{"compound": "FeCoPt2Pd2Ni2", "space_group": "Pmmm", "system": "2 + 2 superlattice", "method": "DFT-PBE", "mean distance from Co to its 12 nearest neighbours [Å]": 2.673}
{"compound": "Co4NiCu3", "space_group": "P2", "method": "DFT-PBE", "mean distance from Co to its 12 nearest neighbours [Å]": 2.516}